{"formula": "RuSi", "sg": "Pm-3m", "case": "helium trapped by the silicon vacancy, He next to 8 Ru and 6 Si", "xc": "PBEsol on rescaled r²SCAN geometries", "remark": "not checked against measurements", "binding energy of interstitial helium to the vacancy excluding ZPE (positive for attraction) [eV]": 4.42, "zero-point-corrected vacancy binding energy E_bind of interstitial He (ZPE from r2SCAN, positive when binding is favorable) [eV]": 4.45}